rev-vdW-DF2 predicts that an adlayer of WCp on W(110) (A = 1.14 nm²) (remark: lies above a mixture of thinner and denser layers in rev-vdW-DF2) has an eΦ at an adsorbate coverage of 1.8 per nm² of 3.83 eV, an adsorbate Bader charge, averaged over the adlayer, at 1.8 adsorbates/nm² of -0.42 e, an eΦ at an adsorbate coverage of 2.6 per nm² of 3.61 eV, an adsorbate Bader charge, averaged over the adlayer, at 2.6 adsorbates/nm² of -0.29 e, an eΦ at an adsorbate coverage of 4.4 per nm² of 3.57 eV and an adsorbate Bader charge, averaged over the adlayer, at 4.4 adsorbates/nm² of -0.35 e. r2SCAN+rVV10 gives an inhibitor layer of butanethiol (bound by BuSH → C4H9S* + ½ H2) on bare ruthenium(0001) (supercell area 1.57 nm², surface density 0.6 molecules per nm²) a work function (WF) of 4.41 eV. rev-vdW-DF2 predicts that a cyclopentadienyl adlayer on Al-terminated Al3Ti(110) (A = 1.87 nm²) (remark: lies above a mixture of thinner and denser layers in rev-vdW-DF2) has an eΦ at an adsorbate coverage of 4.8 per nm² of 4.25 eV. rev-vdW-DF2//r2SCAN+rVV10 gives the (010) surface of NiSi (indexed in Pnma with b as the shortest axis), initially clean, following adsorption of 7.1 hydrogen atoms per nm² (cell area 1.13 nm²) (remark: a rebuilt layer, which a real surface needn't reach; the starting surface has a lower form) a surface work function of 5.04 eV and a work function change relative to the unmodified surface of 0.17 eV. r2SCAN+rVV10 predicts that a full inhibitor layer of 1,3-dimethylimidazol-2-ylidene (bound by IMe → C5H7N2* + ½ H2) on bare copper(111) (supercell area 1.48 nm², surface density 3.4 molecules per nm²) has a work function (WF) of 1.78 eV. RPBE//r2SCAN+rVV10 gives Cl-covered cubic TaN(100) at a coverage of 20.8 Cl atoms/nm², starting from the clean surface (cell area 0.77 nm²) (remark: a rebuilt layer, which a real surface needn't reach; r2SCAN+rVV10's magnetism here may be an artefact; the slab may be too thin; the starting surface has a lower form) a surface work function of 5.66 eV and a work function change relative to the unmodified surface of 2.72 eV. rev-vdW-DF2 predicts that an overlayer of NH3 on the TiSi2(131) slab terminated by both Si and Ti atoms (Strukturbericht C54, bulk axes a < b < c) (A = 1.11 nm²) has an eΦ at an adsorbate coverage of 6.3 per nm² of 2.19 eV and an adsorbate Bader charge, averaged over the adlayer, at 6.3 adsorbates/nm² of -0.08 e. rev-vdW-DF2 predicts that an adlayer of atomic F on Si-terminated NiSi2(111) (1.15 nm² cell) (remark: the surface itself rearranges; at best metastable in rev-vdW-DF2; may be far too high, as forms that rebuild the surface were set aside) has an eΦ at an adsorbate coverage of 15.6 per nm² of 6.83 eV and an adsorbate Bader charge, averaged over the adlayer, at 15.6 adsorbates/nm² of -0.83 e. PBEsol on rescaled r2SCAN geometries predicts that a free-standing 3 nm thick (100) film of Mo (Im-3m) (19 atomic layers) (remark: this method missed its lab check on elements' work functions) has a Φ of 3.95 eV. r²SCAN gives a free-standing 0.66 nm thick (100) film of cobalt monosilicide (CoSi) (No. 198) (12-atomic-layer slab, Co/Si termination on both sides, each cut 1.32 Å above the adjacent Co/Si layer) (remark: this method missed its lab check on elements' work functions; magnetic here, unlike the bulk, perhaps spuriously) a Φ of 4.74 eV. RPBE on rescaled r2SCAN geometries predicts that a free-standing 1.78 nm thick (111) film of Ir (Fm-3m) (8 atomic layers, with 7.8 H atoms/nm² adsorbed in an ordered layer on the top face) (remark: this method missed its lab check on elements' work functions) has an electron work function W, mean of the top and bottom sides of 5.35 eV. RPBE on rescaled r2SCAN geometries gives a free-standing 0.75 nm thick (110) film of cobalt disilicide (CoSi2) (No. 225) (slab of 4 atomic layers, ordered H adlayer (5 atoms/nm²) on the top surface) (remark: this method missed its lab check on elements' work functions) an electron work function W, mean of the top and bottom sides of 4.82 eV. r²SCAN predicts that a free-standing 0.8 nm diameter [100] nanowire of copper dialuminide (CuAl2) (No. 140) (21 atoms/cell, cell formula Al14Cu7) (remark: this method missed its lab check on elements' work functions) has a Φ of 4.21 eV. r2SCAN+rVV10 predicts that one Hf atom on free-standing pristine monolayer 1T-TiS2 (where it lands, in a periodic sheet of 48 atoms) has a vacuum level on the atom's side minus Fermi level of 4.88 eV. PBEsol on rescaled r2SCAN geometries gives a free-standing 3.08 nm thick (10-10) film of MoP (P-6m2) (22 atomic layers, unlike faces with the top one P-terminated) (remark: this method missed its lab check on elements' work functions) an electron work function W, mean of the top and bottom sides of 4.85 eV. r2SCAN+rVV10 gives a full inhibitor layer of trichloro(propyl)silane (bound by Si(nPr)Cl3 → SiC3H7Cl2* + Cl*) on clean (100)-oriented TiN surface (supercell area 1.78 nm², surface density 1.7 molecules per nm²) (remark: its electronic state is in doubt) a work function (WF) of 4.28 eV. rev-vdW-DF2 predicts that atomic Al adsorbed on Al/Ni-terminated NiAl(110) (A = 0.94 nm²) (remark: at best metastable in rev-vdW-DF2) has an eΦ at an adsorbate coverage of 14.9 per nm² of 4.08 eV. r²SCAN gives a free-standing 1.18 nm thick (111) film of scandium trialuminide (Al3Sc) (No. 221) (slab of 5 atomic layers, ordered H adlayer (3.5 atoms/nm²) on the top surface) (remark: this method missed its lab check on elements' work functions) an electron work function W, mean of the top and bottom sides of 4.22 eV. rev-vdW-DF2 predicts that an adlayer of atomic O on Si-terminated hexagonal MoSi2(10-11) (1.07 nm² cell) (remark: the surface itself rearranges) has an eΦ at an adsorbate coverage of 21.6 per nm² of 5.68 eV and an adsorbate Bader charge, averaged over the adlayer, at 21.6 adsorbates/nm² of -1.53 e. PBEsol on rescaled r2SCAN geometries predicts that a free-standing 1.17 nm thick (110) film of gold (Au) (No. 225) (8-atomic-layer-thick film) (remark: this method missed its lab check on elements' work functions) has a Φ of 5.10 eV. r2SCAN+rVV10 predicts that one Mg atom on free-standing graphene with a divacancy whose 4 rim atoms are each terminated by one H (adsorption geometry, 74-atom sheet under periodic boundary conditions) has a vacuum level on the atom's side minus Fermi level of 4.30 eV. r2SCAN+rVV10 gives pseudomorphic Ru on bare θ-TaN(0001), ending in Ta (3 monolayers) (remark: the slab's magnetism may be an artefact) a surface work function of 4.77 eV, a shortest bond from the contact layer to a substrate Ta atom of 2.79 Å, an average Bader charge of the first-layer atoms of -0.44 e, a top-layer spin magnetic moment per atom (Hirshfeld, absolute value) of 0.00 Bohr magnetons and a surface-layer d-band centre with respect to the Fermi level of -1.47 eV. RPBE on rescaled r2SCAN geometries predicts that a free-standing 0.55 nm diameter [100] nanowire of aluminum (Al) (No. 225) (6 atoms per unit cell) (remark: this method missed its lab check on elements' work functions; partly reconstructed from the ideal cut) has a Φ of 3.71 eV. rev-vdW-DF2 predicts that CHC adlayer on the Al/Ir-terminated IrAl(110) surface (A = 1.02 nm²) has an eΦ at an adsorbate coverage of 6.8 per nm² of 3.92 eV, an adsorbate Bader charge, averaged over the adlayer, at 6.8 adsorbates/nm² of -0.90 e, an eΦ at an adsorbate coverage of 7.8 per nm² of 3.74 eV, an adsorbate Bader charge, averaged over the adlayer, at 7.8 adsorbates/nm² of -0.79 e, an eΦ at an adsorbate coverage of 8.8 per nm² of 3.82 eV and an adsorbate Bader charge, averaged over the adlayer, at 8.8 adsorbates/nm² of -0.70 e.